Task: estimate the PBEsol Born-Oppenheimer dynamics result for the Cd recoil in AlAs under −2.5% strain.
Answer: threshold displacement energy (TDE) 6.97 eV

Task: estimate the band alignment in G0W0 (on r2SCAN's bands) result for the (001) surface of SnCl2F2 (I4/mmm).
Answer: ionization energy (G0W0) 10.54 eV and G0W0 electron affinity of the most stable surface 4.66 eV

Task: estimate the r2SCAN+rVV10 result for the (110) surface of AcInTe2 (Fm-3m).
Answer: γ_surf 0.53 J/m2

Q: What does VASP (LDA) give for Tl knocked out of AlAs at +2% strain?
A: The threshold displacement energy (TDE) is 10.8 eV, the vacancy–interstitial pair formation energy is 5.67 eV, the barrier for return to the original site is 0.122 eV and the relaxation volume per defect pair is -0.403 Å^3.

Task: estimate the HSE result for K2CuSb (Cmcm).
Answer: calculated smallest direct band-gap energy Eg,dir 1.98 eV

Task: estimate the a search for surface states (r2SCAN+rVV10) result for LiInSe2 (R-3m).
Answer: calculated total extent of surface states into the band gap 0.00 eV, calculated energy by which filled surface states extend into the bandgap 0.00 eV and calculated band gap narrowing due to unoccupied surface states 0.00 eV

Task: estimate the r²SCAN result for SmCoSi2 (Cmcm).
Answer: enthalpy of formation -0.74 eV per atom

Task: estimate the r2SCAN+rVV10 result for half-Heusler YPdBi (F-43m).
Answer: enthalpy of formation -1.05 eV per atom

Task: estimate the r2SCAN+rVV10 result for the (111) surface of CsCl-type LaIn (Pm-3m).
Answer: γ_surf 1.08 J/m2

Q: What does our DFT code (LDA) give for Si(111) terminated with 2/3 H and 1/3 I under +3% strain (remark: counted from the hydrogen-terminated face)?
A: The surface stress increment is 0.137 N/m.

Task: estimate the r²SCAN result for NiZnSb2 (P-3m1).
Answer: mean atomic volume 19.7 Å^3/atom

Task: estimate the r2SCAN+rVV10, with faces that a learned potential relaxed and DFT didn't result for Sc4C2PI (P-6m2).
Answer: E_form of a 5 nm particle from MLFF-relaxed slabs not re-relaxed in DFT -0.890 eV per atom